DFT results

Task: estimate the r2SCAN+U+rVV10 result for (VO)2F4·3H2O in C2/c.
Answer: m_e* (⊥ bc) 38 m_0

Q: What does DFT-r2SCAN give for GaAlO₃ in No. 33?
A: The effective electron mass in the b direction is 0.35 m_0, the electron effective mass m_e* along the a direction is 0.35 m_0 and the m_e* along c is 0.37 m_0.